First-principles data

crystal  symmetry  case  method  remark  result
conversion of adsorbed HCOOH to adsorbed HCOO plus adsorbed hydrogen on Ru(10-15) covered beforehand by 0.6 p-cymene per nm²  -  1.69 nm² cell, cymene: p-cymene  optB88-vdW//rev-vdW-DF2  the same calculation in rev-vdW-DF2 missed its lab check on clean surfaces' barriers; an adsorbed state may be short-lived; the search may have missed a lower arrangement of the layer  transition-state energy relative to the adsorbed reactant 0.59 eV
InGaZnO4 (R3m) with As on 11.1% of the Ga sites (1.4×10²¹ cm⁻³)  -  crystal with Ga and Zn in separate layers, periodic array of neutral dopants, at the undoped r2SCAN lattice, site symmetry m  r²SCAN  not checked against measurements; another form is close in energy, and other methods may prefer it  direction-averaged linear strain of the lattice at zero stress 0.348 %; stress-free strain along c 0.220 %; basal-plane strain upon cell relaxation 0.412 %; dopant-induced linear strain normalized to dopant density 2.55 Å^3; theoretical bandgap shift caused solely by the dopants' lattice strain -0.037 eV
cubic CdTe  F-43m  Na on Cd's site at the Te core of the Frank partial of interstitial type, Burgers vector 1/3⟨111⟩, line along ⟨110⟩, fault plane (111), lowest core structure found, one defect per 18.5 Å of line  r²SCAN  this method missed its lab check in Si; includes the potential of a charged line, which depends on the cell  E_b to the dislocation (q = -1, E_b > 0 attractive) 0.55 eV
MoO2Br2* → MoOBr2* + O* on Mo(110) precovered with 10.7 CO/nm²  -  1.12 nm² cell  RPBE//rev-vdW-DF2  the saddle has no imaginary mode on a rigid slab; any barrier to entering the layer is left out; further bonds break past the saddle  energy of the activated complex relative to the reactant in the gas phase 2.68 eV
interstitial O near the interface of orthorhombic Hf0.5Zr0.5O2(100) on amorphous SiO2  -  0.8 Å into the amorphous SiO2 from interface 2, bonded to 1 O + 1 Si at charge +2, bonded to 1 Hf + 2 Si at charge -2, Fermi level at the VBM of orthorhombic Hf0.5Zr0.5O2, against O2 molecules  HSE06  one site in one model; includes a wider rearrangement of the stack; its rebonding leaves an atom further out short of a bond; not checked against measurements  E_form(q = +2) -2.25 eV
baddeleyite-type HfO2  -  hydrogen–yttrium complex (H_i–Y_Hf), charge -1, spin 1/2, about C1 symmetry, nucleus: Hf with 7 O at 2.04 to 2.26 Å, 5.64 Å from the atom with the most spin  r²SCAN on HSE06 geometries  this charge is never the stable one  local spin population from Voronoi analysis 0.011 electrons
amorphous Ta2O5 with 4.7 OH per nm²  -  reaction O-Zr(NEtMe)3* + H2O → O-Zr(NEtMe)2(OH)* + HNEtMe (co-reactant's ligand exchange; following O-H* + Zr(NEtMe)4 → O-Zr(NEtMe)3* + HNEtMe; the grafted Zr is bonded to one O and one OH of the surface), 1.27 nm² cell  r²SCAN+rVV10  one patch of a glass that a learned potential made; other bonds change too; the saddle covers only a later part of the step  QTAIM (Bader) charge of the reacting Zr atom at the transition state 2.49 e; QTAIM (Bader) charge of the reacting N atom at the transition state -1.14 e
amorphous In-Ga-Zn-O (In:Ga:Zn = 2:3:1)  -  Zn atom (neighbours O at 1.85, 1.89, 2.07 and 2.13 Å; nearest metal Zn at 2.75 Å), defect-free, quenched sample 8  LAK ΔSCF on r²SCAN geometries  not checked against measurements; a learned potential made the glass  zinc 2p core-level binding energy minus its mean value in the film without defects 0.25 eV
monoclinic ZrO2  -  nitrogen substitutional on oxygen (N_O), charge +2, at a 3-fold site of O, C1 symmetry  PBEsol at r²SCAN's lattice  -  N-O bond distance at the defect site 1.376 Å
interstitial Ge atom in organosilicate glass (SiCOH) with 25% CH2 bridges  -  charge 0, mean over cells  r²SCAN  the glass is a bond-switching model  Bader atomic charge of Ge at the migration starting point 1.08 e; total spin moment at the initial state (IS) of the hop 0.0 μ_B; d_min(Ge–X), X = any atom, migration initial state 1.57 Å; E_strain(IS) of the amorphous host, migration 6.30 eV
α-AlF3(01-12), six-coordinated site  -  reaction Al(PMe3)* + 3 F* → Al vacancy + AlF3(PMe3)(g) at a top Al atom (originally bonded to 6 F), 1.92 nm² cell  RPBE//r²SCAN+rVV10  not checked against measurements; a state may be metastable  energy cost of releasing the etch product from the surface into the gas phase 2.70 eV
polar orthorhombic ZrO2 (space group Pca2_1) with 3.12% of the cations replaced by Sr and 6.25% by Ta  -  stress-free, one quasi-random Zr29Ta2SrO64 cell, uniform polarization reversal with oxygen crossing the cation planes, through Pbcm  r²SCAN+rVV10  -  mean distance moved by the anions relative to the cations 0.697 Å; Z* of an anion averaged over its travel -2.02 e